[r2SCAN+rVV10] Si(100)-(2×1), with one Cl on each dimer atom, etch step (*Si)2SnCl2 + Cl(g) → (*Si)SnCl3 + *Si• (Cl• breaking the Sn-Si back bond, from the Sn side; once the site has reacted with 1 Cl2; Sn in place of the reacting Si atom), 1.18 nm² cell (remark: includes the strain of a crowded layer; without the halogen atom's spin-orbit coupling): zero-point energy change upon adsorption prior to reaction = 0.01 eV, change in zero-point energy from the separated reactants to the product = 0.03 eV